{"formula": "a-SiO2 with 1.4 free OH/nm²", "case": "one impact of a neutral 15 eV Ar atom, incident along the normal, aimed at a point 0.1 Å from the highest Si atom, on a line that passes 1.28 Å from O at the top and 1.96 Å from H 0.1 Å above the top, slab at 0 K, at the moment of the greatest force on the projectile", "xc": "PBEsol on r2SCAN geometries", "remark": "not checked against measurements; one trajectory, not a mean; a learned potential made the glass", "potential energy (relative to the slab at rest and the projectile far away) [eV]": 7.04}
{"formula": "Br atom loss from gaseous IrBr2 to form IrBr", "xc": "r2SCAN-D4//ωB97X-D3(BJ)", "remark": "not checked against measurements; includes a large, rough spin-orbit shift", "bond dissociation energy at 0 K [eV]": 3.67}
{"formula": "one fluorine atom incorporated on the iridium sublattice of IrAl at 0.3 Å below the Al/Ir-terminated (110) face", "case": "F displaced from the lattice site after relaxation", "xc": "RPBE on rescaled rev-vdW-DF2 geometries", "remark": "the same calculation in rev-vdW-DF2 missed its lab check on pure metals", "substitution energy (F taken from gaseous HF minus ½ H2, Ir returned to solid Ir) [eV]": 0.27, "segregation energy (from the like site 4.4 Å deep, negative if this site is favored) [eV]": -2.82}
{"formula": "reaction chain-C6* → 2 CCC* on Al-terminated γ-TiAl(110)", "case": "chain-C6: a chain of bare carbon atoms", "xc": "r2SCAN+rVV10//rev-vdW-DF2", "remark": "the same calculation in rev-vdW-DF2 missed its lab check; the slab's lower magnetic state isn't used", "activation barrier from the adsorbed reactant [eV]": 1.43}